monoclinic RuAsTe (P21/c), (001) surface, 8.8 Å slab
functional: rSCAN
remark: doubtful: it includes the strain energy of another functional's geometry
E_surf: 1.09 J/m2